Calculated properties

* cubic ruthenium monosilicide in Pm-3m, vacancy-mediated migration of Be, Si-substitutional, in a pair with V_Si, rich limits at Δμi = 0 or zero vacancy formation energy, whichever is reached first, without other compounds: r2SCAN meta-GGA (remark: this method missed its lab check; may not be converged with the cell's size; diffusion in real samples may be far faster) activation energy of diffusion with equilibrium vacancies (Ru-rich) 2.40 eV, activation energy of diffusion with equilibrium vacancies (Si-rich) 2.67 eV
* rutile germanium dioxide in P42/mnm, Al substitutional on Ge, N↑ − N↓ equivalent to 1 μB at q = 0 and 0 μB at q = -1: HSE06 hybrid DFT (remark: such barriers missed their lab check, and real ones can be far lower) classical capture barrier from the configuration-coordinate curves (electron capture at charge 0) 0.86 eV
* Ga on Si's site near the interface of Si3N4 on the polar faces of Al0.25Ga0.75N, 1.7 Å into the amorphous Si3N4 from interface 1, the metal face, (0001), of Al0.25Ga0.75N against Si3N4, at a site bonded to 4 N: HSE06 hybrid DFT (remark: one site in one model; this method missed its lab check; includes rebonding) vertical level above valence band of Al0.25Ga0.75N (charge 0 to -1) 2.13 eV, relaxation energy after the vertical transition (charge 0 to -1) 1.12 eV, mass-weighted displacement ΔQ between the charge states (0/-1) 5.4 amu^½ Å
* bixbyite Y2O3(111) − 4.6 O/nm² + 4.6 S/nm² (exchange on the bare surface), A = 1.94 nm² per surface cell: rev-vdW-DF2//r²SCAN+rVV10 (remark: a rebuilt layer, which a real surface needn't reach) shift of the vacuum level from the unmodified surface (against the potential deep in the slab) 1.75 eV
* the aqueous cleavage of the Si-Ge bond of SiH(GeH3)(OH)-GeH3 (a cluster model of SiGe) by F⁻ with NH4⁺, 3 further explicit waters, etchant at 1 mol/L, its parts already together, associative path: ωB97M-V/SMD//B3LYP-D4 (remark: this method missed its lab check; no saddle was found, so a constrained structure stands in for it) electronic energy of the first transition state relative to the separated reactants (Si-F forms) -31.8 kJ/mol
* tetragonal strontium titanate, Ni substitutional on Ti, charge -1, spin 1/2, about C1 symmetry, nucleus: Ti with 6 O at 1.84 to 2.04 Å, 3.88 Å from the atom with the most spin, mean of 2 alike: r²SCAN on HSE06 geometries (remark: some of the distortion may be the host's own) net spin on the atom (in its Voronoi cell) 0.018 electrons
* NiAl (CsCl structure) Σ3 (111)[1-10] STGB containing Ag substituted for Ni, solute coverage 1.76 atoms/nm²: r2SCAN meta-GGA shortest Ag-Ni distance 2.44 Å, shortest Ag-Al distance 2.53 Å, Bader charge of the Ag solute -1.70 e, expansion normal to the boundary, relative to the clean one 0.10 Å
* clean Ir(111) surface, band of the rock of CH2 bonded to C and Zn (mixed with the rock of CH3 bonded to C; one mode per cell) at the reacting site after the step ZnEt2 → ZnEt* + Et*, A_cell = 1.0 nm²: r²SCAN+rVV10 (remark: noisy force constants; the product may have lower forms) share of the named motion in the band 73 %